First-principles data

We ran PBEsol on Al2Co in #139 and found that its DOS within ~0.2 eV of EF is 0.468 states/eV per atom, its Fermi-surface average of vF is 3.340 10⁵ m/s, its Hill-averaged shear modulus GH is 70.60 GPa, its Young's modulus (Voigt–Reuss–Hill average) is 183.4 GPa, its elastic constant C11 is 186.2 GPa and its elastic constant C12 is 157.1 GPa.
When HfZrC2 in R-3m (+2.4% biaxial strain in the (11-20) plane, other dimensions held) is calculated with WC, the DOS within ~0.2 eV of EF is 0.152 states/eV per atom and the Fermi-surface average of vF is 5.947 10⁵ m/s.
We ran PBEsol on B2PrRu3 in #191 ((0001) biaxial strain, ε = -1%) and found that its DOS within ~0.2 eV of EF is 1.385 states/eV per atom, its near-EF spin polarization is 10.45 %, its maximum atom-resolved spin moment is 0.211 Bohr magnetons, its strain energy Es is 40.32 meV per atom and its mean biaxial stress (tension positive) is -4.904 GPa.
When Al4Rh in #87 is calculated with PBEsol, the DOS within ~0.2 eV of EF is 0.359 states/eV per atom.
We ran r²SCAN+D3(BJ) on TiSiP2I2 in Pm (at 0.5 GPa) and found that its DOS within ~0.2 eV of EF is 0.245 states/eV per atom.
We ran SCAN on Ge3V in #223 (uniaxial strain ∥ [111]: +2.4%, transverse dimensions constant) and found that its DOS within ~0.2 eV of EF is 0.529 states/eV per atom, its near-EF spin polarization is -1.43 % and its maximum atom-resolved spin moment is 1.901 Bohr magnetons.
When HfPtAl2 in Pmc21 is calculated with PBEsol, the DOS within ~0.2 eV of EF is 0.577 states/eV per atom.
We ran PBEsol on Cu4MgO5 in #82 and found that its DOS within ~0.2 eV of EF is 0.944 states/eV per atom.
We ran r²SCAN on Co2PtNi in Pmmm and found that its DOS within ~0.2 eV of EF is 0.781 states/eV per atom, its Fermi-surface average of vF is 3.491 10⁵ m/s, its near-EF spin polarization is -63.26 % and its maximum atom-resolved spin moment is 2.008 Bohr magnetons.
When WNb2C3 in P-3m1 (at 2.5 GPa) is calculated with PBE, the DOS within ~0.2 eV of EF is 0.409 states/eV per atom.
We ran TPSS on Ca2HfO6Ru in #12 and found that its DOS within ~0.2 eV of EF is 0.296 states/eV per atom, its near-EF spin polarization is -99.97 % and its maximum atom-resolved spin moment is 1.413 Bohr magnetons.
When Ga4Se3Te3 in C2 (on the lattice of Sc4Se3Te3) is calculated with PBEsol, the DOS within ~0.2 eV of EF is 0.377 states/eV per atom.
We ran PBE on Bi2RuAlO6 in R3 (on the lattice of Bi2RuFeO6) and found that its DOS within ~0.2 eV of EF is 0.459 states/eV per atom, its near-EF spin polarization is -95.92 % and its maximum atom-resolved spin moment is 0.576 Bohr magnetons.
When BaCa4Si3 in #123 is calculated with LDA, the DOS within ~0.2 eV of EF is 0.663 states/eV per atom.
We ran LDA on LaMnGa2 in P4/mmm and found that its DOS within ~0.2 eV of EF is 0.997 states/eV per atom, its near-EF spin polarization is -40.03 % and its maximum atom-resolved spin moment is 2.936 Bohr magnetons.
We ran PBE on TiAl3-type Ga3Ta (at 6 GPa) and found that its DOS within ~0.2 eV of EF is 0.183 states/eV per atom, its ⟨ρλ⟩ (orientational average) is 41.41 10⁻¹⁶ Ω m² and its product of resistivity and electron mean free path along the c direction is 34.12 10⁻¹⁶ Ω m².
When Mo3N5Zr2 in #166 (keeping the Ti3Zr2N5 lattice) is calculated with LDA, the DOS within ~0.2 eV of EF is 0.463 states/eV per atom.
When Co3Ge2SiTi3 in #174 ((0001) biaxial strain, ε = -1%) is calculated with PBEsol, the DOS within ~0.2 eV of EF is 0.726 states/eV per atom, the strain energy Es is 2.252 meV per atom and the mean biaxial stress (tension positive) is -2.930 GPa.
When Cl4FeNi in #65 is calculated with PBE, the DOS within ~0.2 eV of EF is 0.776 states/eV per atom, the near-EF spin polarization is -53.29 % and the maximum atom-resolved spin moment is 3.409 Bohr magnetons.
When BLaPt3 in #221 (at 4 GPa) is calculated with r²SCAN, the DOS within ~0.2 eV of EF is 0.680 states/eV per atom, the elastic constant C11 is 242.5 GPa, the elastic constant C12 is 158.8 GPa and the elastic constant C44 is -51.14 GPa.
When CoPd2PtSi4 in #6 ([010] axis strained uniaxially by +2%) is calculated with PBEsol, the DOS within ~0.2 eV of EF is 0.281 states/eV per atom, the strain energy Es is 1.425 meV per atom and the uniaxial stress (tension positive) is 1.872 GPa.
We ran r²SCAN on N2WZr in #164 and found that its DOS within ~0.2 eV of EF is 0.280 states/eV per atom.
When FeO6Sr2V in #123 is calculated with PBE, the DOS within ~0.2 eV of EF is 0.271 states/eV per atom, the near-EF spin polarization is -33.50 % and the maximum atom-resolved spin moment is 2.679 Bohr magnetons.
We ran LDA on In2NSb in Cm (-2.4% uniaxial strain along [100]) (remark: doubtful: the average over energy may be far from the value at the Fermi level itself, and can even change the other way) and found that its DOS within ~0.2 eV of EF is 0.186 states/eV per atom.